At the DD-PBE0 on HSE06 geometries level, the Sn-Ni pair (Sn_{Si}–Ni_{i}) in Si (charge +1, spin 1/2, about Cs symmetry, nucleus: Ni with 5 Si at 2.26 to 2.38 Å and 1 Sn at 2.52 Å, part of the defect and with the most spin) (remark: transition-metal guests' couplings missed their lab check; sensitive to the k-mesh; much of the isotropic part may be the PAW potential's error; the orbital term is left out, and may be large) shows an isotropic ⁶¹Ni hyperfine coupling a of 22.0 MHz. At the DD-PBE0 on HSE06 geometries level, La-site Ni (Ni_{La}) in A-type La2O3 (charge 0, spin 3/2, about C3v symmetry, nucleus: Ni with 4 O at 1.86 to 1.94 Å, part of the defect and with the most spin) (remark: transition-metal guests' couplings missed their lab check; much of the isotropic part may be the PAW potential's error; the orbital term is left out, and may be large) shows an isotropic ⁶¹Ni hyperfine coupling a of 54.4 MHz. At the DD-PBE0 on HSE06 geometries level, Al-site Ni (Ni_{Al}) in α-Al2O3 (R-3c, #167) (charge 0, spin 1/2, about C1 symmetry, nucleus: Ni with 6 O at 1.87 to 2.01 Å, part of the defect and with the most spin) (remark: transition-metal guests' couplings missed their lab check; much of the isotropic part may be the PAW potential's error; the orbital term is left out, and may be large) shows an isotropic ⁶¹Ni hyperfine coupling a of 79.2 MHz. At the DD-PBE0 on HSE06 geometries level, Ni at a substitutional site (Ni_{C}) in cubic diamond (C) (charge +1, spin 1/2, about C2v symmetry, nucleus: Ni with 4 C at 1.75 to 1.78 Å, part of the defect and with the most spin) (remark: transition-metal guests' couplings missed their lab check; much of the isotropic part may be the PAW potential's error; the orbital term is left out, and may be large) shows an isotropic ⁶¹Ni hyperfine coupling a of 5.81 MHz. At the PBEsol on HSE06 geometries level, Sn-site Ni (Ni_{Sn}) in tetragonal rutile SnO2 (charge +1, spin 1/2, about C2v symmetry, nucleus: Ni with 6 O at 1.85 to 1.93 Å, part of the defect, 1.93 Å from the atom with the most spin) (remark: transition-metal guests' couplings missed their lab check) shows an isotropic ⁶¹Ni hyperfine coupling a of 9.30 MHz and an axial ⁶¹Ni hyperfine coupling b (A∥ = a + 2b) of 2.35 MHz.